{"compound": "cubic zirconium nitride", "space_group": "No. 225", "system": "dissolved Re, rich limits set by the pure elements or spontaneous vacancies, ignoring other compounds", "method": "RPBE on r2SCAN geometries", "remark": "not checked against measurements", "activation energy for interstitial diffusion at equilibrium under Zr-rich conditions, referenced to the most stable site [eV]": 6.48, "activation energy for interstitial diffusion at equilibrium under N-rich conditions, referenced to the most stable site [eV]": 8.45}
{"compound": "trigonal ditungsten carbide", "space_group": "No. 162", "system": "dissolved Ta, rich limits set by the pure elements or spontaneous vacancies, ignoring other compounds", "method": "DFT-r2SCAN", "remark": "not checked against measurements", "activation energy for interstitial diffusion at equilibrium under W-rich conditions, referenced to the most stable site [eV]": 8.30, "activation energy for interstitial diffusion at equilibrium under C-rich conditions, referenced to the most stable site [eV]": 8.34}
{"compound": "tetragonal Nb4N3", "space_group": "No. 139", "system": "dissolved V, rich limits set by the pure elements or spontaneous vacancies, ignoring other compounds", "method": "PBEsol on r2SCAN geometries", "remark": "not checked against measurements", "activation energy for interstitial diffusion at equilibrium under Nb-rich conditions, referenced to the most stable site [eV]": 7.53, "activation energy for interstitial diffusion at equilibrium under N-rich conditions, referenced to the most stable site [eV]": 9.56}
{"compound": "orthorhombic zirconium disilicide", "space_group": "No. 63", "system": "dissolved W, rich limits set by the pure elements or spontaneous vacancies, ignoring other compounds", "method": "DFT-r2SCAN", "remark": "not checked against measurements", "activation energy for interstitial diffusion at equilibrium under Zr-rich conditions, referenced to the most stable site [eV]": 3.70, "activation energy for interstitial diffusion at equilibrium under Si-rich conditions, referenced to the most stable site [eV]": 4.30}
{"compound": "orthorhombic titanium disilicide", "space_group": "No. 63", "system": "dissolved Al, rich limits set by the pure elements or spontaneous vacancies, ignoring other compounds", "method": "DFT-r2SCAN", "remark": "not checked against measurements", "activation energy for interstitial diffusion at equilibrium under Ti-rich conditions, referenced to the most stable site [eV]": 6.20, "activation energy for interstitial diffusion at equilibrium under Si-rich conditions, referenced to the most stable site [eV]": 5.49}
{"compound": "trigonal diniobium nitride", "space_group": "No. 162", "system": "dissolved Ta, rich limits set by the pure elements or spontaneous vacancies, ignoring other compounds", "method": "DFT-r2SCAN", "remark": "not checked against measurements; a lower, disordered structure isn't counted; this route is in doubt", "activation energy for interstitial diffusion at equilibrium under Nb-rich conditions, referenced to the most stable site [eV]": 8.56, "activation energy for interstitial diffusion at equilibrium under N-rich conditions, referenced to the most stable site [eV]": 10.14}
{"compound": "cubic trinickel silicide", "space_group": "No. 221", "system": "dissolved Cr, rich limits set by the pure elements or spontaneous vacancies, ignoring other compounds", "method": "DFT-r2SCAN", "remark": "not checked against measurements", "activation energy for interstitial diffusion at equilibrium under Ni-rich conditions, referenced to the most stable site [eV]": 4.90, "activation energy for interstitial diffusion at equilibrium under Si-rich conditions, referenced to the most stable site [eV]": 5.17}
{"compound": "IrSi", "space_group": "Pnma", "system": "dissolved Al, rich limits set by the pure elements or spontaneous vacancies, ignoring other compounds", "method": "PBEsol on r2SCAN geometries", "remark": "not checked against measurements", "activation energy for interstitial diffusion at equilibrium under Ir-rich conditions, referenced to the most stable site [eV]": 2.98, "activation energy for interstitial diffusion at equilibrium under Si-rich conditions, referenced to the most stable site [eV]": 2.77}